Calculated properties

r²SCAN predicts that the (110) surface of K2PuCl6 [C2/m] (11.7 Å film) (remark: doubtful: it includes the strain energy of another functional's geometry) has a surface energy of 0.05 J/m².
PET-OMat-S (machine-learned potential) predicts that vanadium at the Zr position (6-fold site) in trigonal C2WZr [P3] (1/9 substitution) has a substitution energy of 0.84 eV.